{"formula": "2H-tungsten disulfide", "sg": "P6₃/mmc", "case": "substitutional oxygen impurity at the sulfur site complexed with a substitutional chlorine impurity at the sulfur site", "xc": "hybrid DFT (HSE06)", "binding energy (positive if they attract) (Fermi level at the valence band's top) [eV]": 0.07, "binding energy (positive if they attract) (Fermi level at mid-gap) [eV]": 0.07, "binding energy (positive if they attract) (Fermi level at the conduction band's bottom) [eV]": 0.12, "binding energy (positive if they attract) (between neutral defects) [eV]": 0.12}